According to PET-OMat-S (machine-learned potential), Ni4InGaSn2 (Pmmm, No. 47) has a minimum optical phonon frequency ω_min at the Γ point (imaginary modes negative) of 41.50 cm-1.
At the EAM (force field) level, AlAgCu2 (P-3m1, No. 164) shows a minimum optical phonon frequency ω_min at the Γ point (imaginary modes negative) of 58.95 cm-1.